Task: estimate the r2SCAN+U result for MnCr3(PO4)6 in P1.
Answer: E_VBM − E_VBM(opposite spin) 0.37 eV and opposite-spin conduction band edge above the CBM 1.85 eV

Task: estimate the r2SCAN+U result for K2U(PO4)2 in P-3.
Answer: E_VBM − E_VBM(opposite spin) 1.84 eV and opposite-spin conduction band edge above the CBM 0.79 eV

Task: estimate the r2SCAN+U result for tetragonal CoFeRhO4 in P4122, #91.
Answer: E_VBM − E_VBM(opposite spin) 0.30 eV and opposite-spin conduction band edge above the CBM 0.25 eV

Q: What does r2SCAN give for cubic ZnMnCr4Se8 in F-43m, #216?
A: The E_VBM − E_VBM(opposite spin) is 0.58 eV and the opposite-spin conduction band edge above the CBM is 0.17 eV.

Task: estimate the r2SCAN+U result for monoclinic Ca2ScWO6 in P21/c, #14.
Answer: E_VBM − E_VBM(opposite spin) 2.65 eV and opposite-spin conduction band edge above the CBM 0.35 eV

Q: What does r2SCAN+U give for orthorhombic Cu2AlF6 in Pnnm, #58?
A: The E_VBM − E_VBM(opposite spin) is 1.98 eV and the opposite-spin conduction band edge above the CBM is 2.26 eV.

Task: estimate the r2SCAN+rVV10 result for orthorhombic CsAuUS3 in Cmcm, #63.
Answer: E_VBM − E_VBM(opposite spin) 0.90 eV and opposite-spin conduction band edge above the CBM 0.89 eV

Task: estimate the r2SCAN+U result for FeV5(PO4)6 in P1.
Answer: E_VBM − E_VBM(opposite spin) 0.08 eV and opposite-spin conduction band edge above the CBM 0.04 eV

Q: What does r2SCAN+U+rVV10 give for CsTl2MoBr6 in P21/c?
A: The E_VBM − E_VBM(opposite spin) is 0.40 eV and the opposite-spin conduction band edge above the CBM is 0.54 eV.

Q: What does r2SCAN+U give for Mg30MnFeO32 in Pmmm?
A: The E_VBM − E_VBM(opposite spin) is 0.93 eV and the opposite-spin conduction band edge above the CBM is 0.10 eV.

Q: What does r2SCAN+U give for triclinic Mn3CrP6Te2O24 in P1, #1?
A: The E_VBM − E_VBM(opposite spin) is 0.28 eV and the opposite-spin conduction band edge above the CBM is 1.40 eV.

Task: estimate the r2SCAN+U result for triclinic Mn5Fe(PO4)6 in P1, #1.
Answer: E_VBM − E_VBM(opposite spin) 0.27 eV and opposite-spin conduction band edge above the CBM 0.40 eV

Q: What does r2SCAN+rVV10 give for C4H12CuN10O8 in P21/c?
A: The E_VBM − E_VBM(opposite spin) is 0.74 eV and the opposite-spin conduction band edge above the CBM is 0.01 eV.

Q: What does r2SCAN+U give for orthorhombic MnCrVO4 in Imma, #74?
A: The E_VBM − E_VBM(opposite spin) is 0.68 eV and the opposite-spin conduction band edge above the CBM is 0.82 eV.

Q: What does r2SCAN+rVV10 give for monoclinic C12H11Br2CuN3 in P21, #4?
A: The E_VBM − E_VBM(opposite spin) is 0.02 eV and the opposite-spin conduction band edge above the CBM is 1.15 eV.

Q: What does r2SCAN+U give for BaMg30CoO32 in P4/mmm?
A: The E_VBM − E_VBM(opposite spin) is 0.50 eV and the opposite-spin conduction band edge above the CBM is 0.62 eV.

Q: What does r2SCAN+U give for monoclinic Pu(TeO3)2 in P21/c, #14?
A: The E_VBM − E_VBM(opposite spin) is 0.30 eV and the opposite-spin conduction band edge above the CBM is 1.02 eV.

Task: estimate the r2SCAN+U result for monoclinic RbK2VF6 in P21/c, #14.
Answer: E_VBM − E_VBM(opposite spin) 3.46 eV and opposite-spin conduction band edge above the CBM 1.24 eV

Task: estimate the r2SCAN+U result for In3NpCl7 in Cm.
Answer: E_VBM − E_VBM(opposite spin) 0.16 eV and opposite-spin conduction band edge above the CBM 0.90 eV

Task: estimate the r2SCAN+U result for CuMn2Ti3(PO4)6 in P1.
Answer: E_VBM − E_VBM(opposite spin) 0.65 eV and opposite-spin conduction band edge above the CBM 0.48 eV

Q: What does r2SCAN+U+rVV10 give for monoclinic Cu2SbCl6 in C2, #5?
A: The E_VBM − E_VBM(opposite spin) is 0.25 eV and the opposite-spin conduction band edge above the CBM is 2.58 eV.

Q: What does r2SCAN+rVV10 give for triclinic C12H14N2NiO8 in P-1, #2?
A: The E_VBM − E_VBM(opposite spin) is 0.27 eV and the opposite-spin conduction band edge above the CBM is 0.02 eV.

Task: estimate the r2SCAN result for Gd4Si3S12 in P21/c.
Answer: E_VBM − E_VBM(opposite spin) 0.06 eV and opposite-spin conduction band edge above the CBM 0.05 eV

Task: estimate the r2SCAN+U result for monoclinic Rb2LiPuBr6 in P21/c, #14.
Answer: E_VBM − E_VBM(opposite spin) 1.01 eV and opposite-spin conduction band edge above the CBM 1.72 eV